Computed values

| Crystal | Symmetry | System | Method | Remark | Equilibrium activation energy of diffusion by Zr vacancies, from its most stable site (Zr-rich) [eV] | Equilibrium activation energy of diffusion by C vacancies, from its most stable site (Zr-rich) [eV] | Equilibrium activation energy of diffusion by Zr vacancies, from its most stable site (C-rich) [eV] | Equilibrium activation energy of diffusion by C vacancies, from its most stable site (C-rich) [eV] |
|---|---|---|---|---|---|---|---|---|
| cubic ZrC | Fm3̄m, no. 225 | Mn solute, chemical-potential range limited by precipitation of the pure elements or by vacancies forming spontaneously, without other compounds as competing phases | RPBE on r2SCAN geometries | the same calculation in r2SCAN missed its lab check; this route is in doubt | 9.83 | 3.71 | 8.96 | 6.34 |